Calculated properties

crystal; system; functional; remark; result
SiHCl3 adsorbed on α-cristobalite SiO2(101) with 4.9 Si-CH3 per nm²; coverage 0.61 per nm², intact; RPBE-D3//r2SCAN+rVV10; not checked against measurements; adsorption energy, negative when adsorption is favourable -0.36 eV
W(110) (clean surface); full inhibitor layer of 1-octanethiol (bound by OctSH → C8H17S* + ½ H2), in-plane cell area 1.48 nm², areal density of 6.1 molecules/nm²; r2SCAN+rVV10; -; Φ 2.93 eV